Mo (Im-3m), C-F pair (interstitial C and F off-centre on a vacant Mo site), 108-site supercell by r2SCAN => distance between the carbon and fluorine atoms in the most energetically favorable arrangement found 2.51 angstrom